DFT results

When V substituting for W (next to 2 Re and 6 W) in W6Re (C2/m) (8.33% V) is calculated with r²SCAN+rVV10, the density of states within about 0.4 eV of the Fermi energy is 0.556 states/eV per atom.

When the AgCuNiSn(110) surface (No. 216) (film thickness 4.4 Å) is calculated with GGA-PBE, the work function Φ is 4.20 eV.

When hafnium substituting for tantalum in Ba3CdTa2O9 (No. 164) (on 1 of 4 sublattice sites) is calculated with GGA-PBE, the lattice constant a is 5.968 angstrom, the lattice parameter c is 7.388 angstrom, the mean dopant–neighbour distance over the 6 closest atoms is 2.088 angstrom and the lattice volume change on a per-atom basis is 0.986 %.

When a neutral Mo vacancy (next to 3 S and 3 Se) in W2Mo2SSe7 (P3m1) (36-atom cell) is calculated with PBE+D3(BJ) (remark: doubtful: the moment doesn't fit the electron count, so bands are partly filled on this k-mesh), the total spin magnetic moment of the cell is 0.754 μB and the largest local spin magnetic moment μ_spin is 0.080 μB.

We ran LDA on AlB3P4 (No. 215) and found that its bulk modulus B is 142 GPa.

When neutral gallium on the indium site (site 1 of 2) in In2GaAlN4 (No. 82) (32-atom supercell) is calculated with GGA-PBEsol, the average outward breathing displacement of the defect's nearest neighbours is -0.144 angstrom and the maximum displacement of a host atom from its unrelaxed position is 0.146 angstrom.

When the L10 NiFe(110) surface (No. 123) (film thickness 8.9 Å) is calculated with GGA-PBEsol, the net magnetization is 1.69 μB per atom.

We ran SevenNet-l3i5+D3(BJ) (machine-learned potential) on Ba5Ta2Nb2O15 (No. 164) and found that its volume per atom is 14.6 Å3/atom.

When a neutral aluminum-site vacancy (site 2 of 2) in beta-AlF3 (24-atom supercell) is calculated with GGA-PBEsol, the total spin magnetic moment of the cell is 3.001 μB and the largest local spin magnetic moment μ_spin is 0.452 μB.

When the (010) surface of In3GaP2As2 (Cm) (6.2 Å film) is calculated with GGA-PBEsol, the electron affinity (EA) is 4.69 eV.

When Bi2Sc2S3Te3 (Cm) is calculated with optB88-vdW, the ΔHf is -1.03 eV/atom.

When Sr3CrN3 (No. 176) is calculated with LDA, the density of states within about 0.4 eV of the Fermi energy is 0.377 states/eV per atom.

When the cubic GaAs(110) surface (film thickness 14.2 Å) is calculated with PBE+D3(BJ) (remark: doubtful: it includes the strain energy of another functional's geometry), the surface energy γ is 0.80 J/m². In the lab, it shows a surface energy of 0.87 J/m² ((110) face, fracture energy, fracture experiments).

When a neutral arsenic-site vacancy (site 5 of 5) in Ba7Ga4As9 (No. 59) (40-atom supercell) is calculated with GGA-PBEsol, the maximum displacement of a host atom from its unrelaxed position is 0.540 angstrom.

When the neutral cobalt self-interstitial in IrCoNiSi6 (No. 44) (36-atom supercell) is calculated with r²SCAN, the density of states within about 0.4 eV of the Fermi energy is 0.226 states/eV per atom.

We ran PBE+D3(BJ) on the (110) surface of cubic BAs (F-43m) (6.7 Å film) (remark: doubtful: it includes the strain energy of another functional's geometry) and found that its surface energy γ is 1.86 J/m².

We ran optB88-vdW on the TiMoN(110) surface (No. 109) (film thickness 4.4 Å) and found that its surface energy γ is 2.87 J/m².

When the Nb2C(11-20) surface (No. 164) (film thickness 7.8 Å) is calculated with GGA-PBE, the surface energy γ is 2.95 J/m².

When the orthorhombic ZnSiN2(100) surface (film thickness 5.2 Å) is calculated with HSE06@PBE, the electron affinity (EA) is 2.90 eV.

When a sheet of MoSeTe (Cm) (1 layer) is calculated with LDA (remark: doubtful: it includes the strain energy of another functional's geometry), the cleavage energy is 0.18 J/m².

We ran GGA-PBE on ordered W0.5Mo0.5Si2 (No. 12) and found that its density of states within about 0.2 eV of the Fermi energy is 0.084 states/eV per atom.

We ran MACE-MPA-0 (machine-learned potential) on a neutral cobalt-site vacancy in NiCoSi4 (No. 166) (24-atom host supercell, chemical potentials taken from the elemental phases) and found that its E_form is 2.93 eV.

When the delafossite PtCoO2(11-20) surface (film thickness 7.0 Å) is calculated with GGA-PBE, the density of states within about 0.2 eV of the Fermi energy is 0.544 states/eV per atom.

When the AuGaAl(11-20) surface (No. 166) (film thickness 8.5 Å) is calculated with GGA-PBEsol, the surface energy γ is 1.12 J/m².

We ran r²SCAN on Ge3C (Cm) and found that its lattice constant a is 6.295 angstrom, its b-axis length is 3.634 angstrom and its lattice parameter c is 24.16 angstrom.

We ran LDA on iron substituting for titanium (site 1 of 4) in Hf2Ti4C3N3 (No. 8) (dopant: Fe, 25%) and found that its density of states within about 0.4 eV of the Fermi energy is 0.382 states/eV per atom.

We ran LDA on the Ru2Pt(001) surface (No. 71) (film thickness 8.3 Å) and found that its work function Φ is 4.31 eV.

When the anti-rutile Ti2N(100) surface (film thickness 12.4 Å) is calculated with GGA-PBE, the surface energy γ is 2.77 J/m².

We ran HSE06@PBE on a sheet of Ge2Sb2S5 (P-3m1) (1 layer) and found that its electron affinity (EA) is 4.71 eV.

When the (0001) surface of Au2InGa2 (P63/mmc) (19.7 Å film) is calculated with LDA (remark: doubtful: it includes the strain energy of another functional's geometry), the surface energy γ is 0.85 J/m².

We ran r²SCAN+D3(BJ) on antimony substituting for sulfur (next to 3 Hf) in HfSnS2Se2 (No. 156) (on 1 of 8 sublattice sites) and found that its energy of substitution is 3.51 eV.

When ordered AlTe0.5Se0.5 (No. 187) is calculated with LDA, the volume per atom is 27.0 Å3/atom.